First-principles data

- α-cristobalite SiO2(101) slab terminated by 4.9 single Si–OH groups per nm² of surface, etch step (*O)3Si(OH) + H2O(g) + NH3(g) → (*O)2Si(OH)2 + *OH + NH3(g) (H2O breaking the Si-O back bond, with NH3 as the proton's relay), lateral cell size: 1.63 nm²: HSE06-D3(BJ)//r2SCAN+rVV10 calculated gap between the highest occupied and lowest unoccupied levels of the thin slab before reaction, including surface states 7.75 eV, position of the slab's highest filled level prior to reaction, with the vacuum level set to zero -9.19 eV, position of the slab's lowest empty level prior to reaction, with the vacuum level set to zero -1.44 eV, calculated thin-slab band gap including surface states after the reaction step and removal of any gaseous product 7.61 eV, position of the slab's highest occupied electronic level after the step and loss of any gaseous product (vacuum level set to zero) -9.10 eV, lowest unoccupied eigenvalue of the reacted slab, referenced to the vacuum level, with no gas-phase products present -1.48 eV